GaAlPSb [P3m1], (11-20) surface, 6.1 Å film | PBE+D3(BJ) (remark: doubtful: it includes the strain energy of another functional's geometry) | surface energy per unit area: 0.69 J/m2
PtPdGeSi(100) slab [Pmn2_1], 7.1-Å-thick slab | DFT-LDA (remark: doubtful: it includes the strain energy of another functional's geometry) | surface energy per unit area: 1.62 J/m2
Bi2O2Se(101) slab [I4/mmm], 11.1-Å-thick slab | DFT (PBEsol) | surface energy per unit area: 0.51 J/m2
wurtzite HgS(10-10) slab, 7.2-Å-thick slab | WC | surface energy per unit area: 0.28 J/m2
Si2C(100) slab [Imm2], 6.5-Å-thick slab | DFT (PBE) | surface energy per unit area: 1.56 J/m2
WGe2 [I4/mmm], (110) surface, 11.7 Å film | DFT (PBEsol) | surface energy per unit area: 1.96 J/m2
SnGeO4(010) slab [P2_12_12], 5.1-Å-thick slab | rigid-ion Morse (force field) | surface energy per unit area: 1.71 J/m2
Ru4Cu3Al3(100) slab [C2/m], 7.3-Å-thick slab | DFT (r2SCAN) (remark: doubtful: the cells may differ in a second way, such as a distortion that only some of them made, so their differences needn't come from the stated change) | surface energy per unit area: 1.50 J/m2
L12 LaSn3(111) slab, 11.1-Å-thick slab | DFT (PBE) | surface energy per unit area: 0.47 J/m2
NiAs-type VP(10-10) slab, 5.3-Å-thick slab | DFT (PBE) (remark: doubtful: it includes the strain energy of another functional's geometry) | surface energy per unit area: 1.57 J/m2
CdZn2S2Se [I-4m2], (100) surface, 5.9 Å film | PBEsol+D3(BJ) (remark: doubtful: it includes the strain energy of another functional's geometry) | surface energy per unit area: 0.71 J/m2
hcp Al [P63/mmc], (11-20) surface, 5.7 Å film | PET-OMat-S (machine-learned potential) | surface energy per unit area: 0.87 J/m2 [experiment: Al (Fm-3m): mean surface energy 1.08 J/m² (solid at melting point)]
SrCaPCl(110) slab [P4/mmm], 12.1-Å-thick slab | PBEsol+D3(BJ) (remark: doubtful: it includes the strain energy of another functional's geometry) | surface energy per unit area: 0.56 J/m2
LaYSc2O6 [Cm], (010) surface, 3.4 Å film | DFT (PBEsol) (remark: doubtful: it includes the strain energy of another functional's geometry) | surface energy per unit area: 1.20 J/m2
4H-Ag(0001) slab [P6_3/mmc], 11.7-Å-thick slab | MEAM (force field) | surface energy per unit area: 0.83 J/m2 [experiment: Ag (Fm-3m): mean surface energy 1.13 J/m² (solid-vapor)]
stishovite (SiO2) [P42/mnm], (100) surface, 8.4 Å film | MACE-MPA-0 (machine-learned potential) | surface energy per unit area: 0.98 J/m2 [experiment: SiO2 (amorphous, fused silica): mean surface energy 0.3 J/m² (approximate, solid-vapour)]
Cu3AlIn2O6(010) slab [C2/m], 4.7-Å-thick slab | DFT (r2SCAN) (remark: doubtful: it includes the strain energy of another functional's geometry) | surface energy per unit area: 1.24 J/m2
ZrHfSi2(010) slab [P2_1/m], 3.8-Å-thick slab | PET-OMAD-S (machine-learned potential) | surface energy per unit area: 2.05 J/m2
WMoGe2Si2 [C2/m], (100) surface, 8.0 Å film | PET-OMat-S (machine-learned potential) | surface energy per unit area: 1.63 J/m2
InGa2P3 [Imm2], (010) surface, 5.9 Å film | DFT (PBE) (remark: doubtful: it includes the strain energy of another functional's geometry) | surface energy per unit area: 0.76 J/m2
beta-NiH(001) slab, 9.3-Å-thick slab | MACE-MPA-0 (machine-learned potential) | surface energy per unit area: 2.55 J/m2
In3Ga2P3As2(11-20) slab [R3m], 6.1-Å-thick slab | DFT (PBEsol) | surface energy per unit area: 0.67 J/m2
In2Al3As4Sb(11-20) slab [R3m], 4.3-Å-thick slab | PET-OMat-S (machine-learned potential) | surface energy per unit area: 0.43 J/m2
Heusler ScCu2In [Fm-3m], (110) surface, 4.5 Å film | DFT (PBEsol) | surface energy per unit area: 1.48 J/m2